{"compound": "PO/Mo(110) adsorption system", "method": "rev-vdW-DF2", "net Bader charge on the adsorbate [e]": -1.08, "work function change on adsorption (one adsorbate per 1.12 nm²) [eV]": 0.14, "highest harmonic wavenumber of the adsorbate [cm-1]": 517}
{"compound": "CHCHCHCHCCHC/Ru(10-11) adsorption system", "method": "rev-vdW-DF2", "net Bader charge on the adsorbate [e]": -1.28, "work function change on adsorption (one adsorbate per 0.93 nm²) [eV]": -0.77, "highest harmonic wavenumber of the adsorbate [cm-1]": 3042}
{"compound": "adsorption structure of CO on dehydrated a-SiO2 bearing 1.4 free OH nm⁻² and strained, surface-exposed silicon atoms", "system": "molecular adsorption, coverage 0.69 nm⁻²", "method": "r2SCAN+rVV10", "remark": "one small patch, and a learned potential made the glass; the surface is metastable, as it has a lower form; at best metastable, as a reacted form is lower in r2SCAN+rVV10", "net Bader charge on the adsorbate [e]": 0.02, "vacuum level shift on adsorption [eV]": 0.03}
{"compound": "C2/Rh(111) adsorption system", "method": "rev-vdW-DF2", "net Bader charge on the adsorbate [e]": -0.68, "work function change on adsorption (one adsorbate per 1.01 nm²) [eV]": 0.12, "highest harmonic wavenumber of the adsorbate [cm-1]": 1205}
{"compound": "CH3NN/Pt(111) adsorption system", "method": "rev-vdW-DF2", "net Bader charge on the adsorbate [e]": -0.09, "work function change on adsorption (one adsorbate per 1.29 nm²) [eV]": -0.75, "highest harmonic wavenumber of the adsorbate [cm-1]": 3066}
{"compound": "SiHN(C(CH3)(NCH3))(CH3) adsorbed on Ir(111)", "method": "rev-vdW-DF2", "net Bader charge on the adsorbate [e]": 0.97, "work function change on adsorption (one adsorbate per 1.03 nm²) [eV]": -1.89, "highest harmonic wavenumber of the adsorbate [cm-1]": 3092}
{"compound": "SiMe3F adsorbed on Si0.5Ge0.5(100)-(2×1), with one H on each dimer atom", "system": "molecular adsorption, coverage 0.82 nm⁻²", "method": "r2SCAN+rVV10", "remark": "one random arrangement of the alloy", "net Bader charge on the adsorbate [e]": -0.03, "vacuum level shift on adsorption [eV]": -0.43}
{"compound": "SiMe3(OEt) adsorbed on Si(100)-(2×1), with one OH and one H on each dimer, and every OH on the same side of the row", "system": "coverage 0.85 per nm², intact", "method": "r2SCAN+rVV10", "net Bader charge on the adsorbate [e]": 0.05, "vacuum level shift on adsorption [eV]": -0.72}